Computed values

Ga2Ag2Ba [I4/mmm] / WC / electronic DOS in a window of about ±0.2 eV centered on the Fermi energy: 0.575 states/eV per atom / shear modulus (VRH average): 21.88 GPa / modulus of elasticity (Hill average): 58.70 GPa / single-crystal elastic constant C11: 113.6 GPa / single-crystal elastic constant C12: 17.90 GPa / single-crystal elastic constant C13: 50.47 GPa
Sn2CuAu2Ni [Immm], +2.25% [001] uniaxial strain, lateral dimensions fixed / DFT-PBEsol / electronic DOS in a window of about ±0.2 eV centered on the Fermi energy: 0.439 states/eV per atom / total energy per atom referenced to zero strain: 5.304 meV/atom / applied uniaxial stress (σ > 0 for tension): 4.178 GPa
Ag2InAuSn2 [P-4m2] / HISS / electronic DOS in a window of about ±0.2 eV centered on the Fermi energy: 0.319 states/eV per atom
Bi3Sb2S [P-3m1] / SCAN / electronic DOS in a window of about ±0.2 eV centered on the Fermi energy: 0.578 states/eV per atom